| formula | symmetry | system | functional | remark | resistivity ρ at 300 K [μΩ·cm] | experiment |
|---|---|---|---|---|---|---|
| Y3AlN | No. 221 | (111) biaxial strain, ε = +1.6% | r2SCAN meta-GGA | - | 27.2 | - |
| CuSe2 | Pnnm | - | DFT (PBEsol) | - | 25.7 | - |
| V3Mo5 | No. 229 | - | r2SCAN meta-GGA | - | 5.3 | - |
| Sc2AuGa3 | No. 156 | - | DFT (PBEsol) | - | 31.6 | - |
| CaLaRh2 | No. 225 | - | r2SCAN meta-GGA | - | 13.5 | - |
| NbCo2B2 | I4/mmm | - | r2SCAN meta-GGA | - | 13.4 | - |
| PdAg3N | Pm-3m | - | r2SCAN meta-GGA | doubtful | 18.8 | - |
| TaWMoP3 | Cm | - | r2SCAN meta-GGA | - | 17.7 | - |
| WVGe2Si2 | No. 38 | - | r2SCAN meta-GGA | - | 16.6 | - |
| Sr2RuAuSi2 | No. 115 | - | DFT (PBEsol) | - | 30.5 | - |
| SrMgPd2Zn | I-4m2 | - | r2SCAN meta-GGA | - | 9.6 | - |
| BaSrCuGa | No. 160 | - | DFT (PBEsol) | - | 76.6 | - |
| ZrTi4HfN6 | No. 156 | - | DFT (PBEsol) | - | 18.7 | - |
| Ta2W2Ti | I4mm | - | r2SCAN meta-GGA | - | 31.7 | - |
| face-centered cubic iridium | - | uniaxial [110] strain of +1.6% | r2SCAN meta-GGA | - | 4.9 | unstrained Ir (fcc, Fm-3m): resistivity = 5.3 μΩ cm (273 K) |
| Y2AuCu | No. 38 | - | r2SCAN meta-GGA | - | 34.7 | - |
| CaAuZn2 | R3m | - | r2SCAN meta-GGA | - | 27.0 | - |
| Zr2In2N | No. 166 | - | r2SCAN meta-GGA | - | 32.4 | - |
| Au5In | No. 189 | - | DFT (PBEsol) | - | 7.6 | - |
| TaTiC | No. 157 | - | r2SCAN meta-GGA | - | 106.8 | - |
| Y5Ag | No. 123 | - | DFT (PBEsol) | - | 58.3 | - |
| Hf2GaSb3 | No. 115 | at the lattice parameters of Hf2SnSb3 | r2SCAN meta-GGA | - | 57.0 | - |
| ZrRuPtZn | No. 47 | - | r2SCAN meta-GGA | - | 10.1 | - |
| Y3O | No. 182 | - | DFT (PBEsol) | - | 77.6 | - |